Calculated properties

r2SCAN meta-GGA run on low-density amorphous InGaZnO4 (4.75 g/cm³), O atom (bonded to 1 In, 1 Ga and 2 Zn; 3.06 Å from the defect) at an O vacancy (charge +2; the missing O was bonded to 1 In and 2 Ga; nearest metals In at 2.0 Å, Ga at 2.7 Å, Ga at 3.0 Å, Ga at 3.2 Å and Ga at 3.7 Å) (remark: not checked against measurements; a learned potential made the glass; includes a lasting rearrangement of the glass; without the cell's charged background, about 0.2 eV higher per unit of positive charge; with the core hole its sign may differ) finished: initial-state contribution to the O 1s binding energy shift from the average over O atoms in the defect-free film = 0.37 eV, change in the atom's initial-state O 1s binding energy on introducing the defect = -0.16 eV